Calculated properties

Task: estimate the HSE06 hybrid DFT result for BaZn2Sb2 (Pnma).
Answer: theoretical electronic band gap 0.22 eV